At the SOGGA11 level, W3Ta2C2N3 [#156] shows a ΔHf of -0.62 eV atom⁻¹.

According to DFT-HSE06, In3AlZn2Zr2 [#69] has a ΔHf of -0.37 eV atom⁻¹.

According to r²SCAN+SOC, La2Cu [Pnnm] has a ΔHf of 0.09 eV atom⁻¹.

According to DFT-r2SCAN, PdSrSb [#187] has a ΔHf of -1.02 eV atom⁻¹.

According to r²SCAN+SOC, SnCu2BeSe4 [#82] has a ΔHf of -0.48 eV atom⁻¹.

According to r²SCAN+D3(BJ)-ATM, HfS2 [#14] has a ΔHf of -1.81 eV atom⁻¹.

According to DFT (LDA), AlGa4N3As2 [#44] has a ΔHf of -0.66 eV atom⁻¹.

At the RPA@r²SCAN level, WTi2 [#12] (remark: doubtful: it includes the strain energy of another functional's geometry) shows a ΔHf of 0.08 eV atom⁻¹.

According to DFT-PBEsol, HfV2B6 [P6/mmm] has a ΔHf of -0.82 eV atom⁻¹.

At the DFT (LDA) level, Ag2PbSe2 [#164] shows a ΔHf of -0.18 eV atom⁻¹.

According to DFT-HSE06, MnCsSe2 [#119] has a ΔHf of -0.89 eV atom⁻¹.

At the DFT-HSE06 level, MoNbHf [#74] (remark: doubtful: it includes the strain energy of another functional's geometry) shows a ΔHf of -0.08 eV atom⁻¹.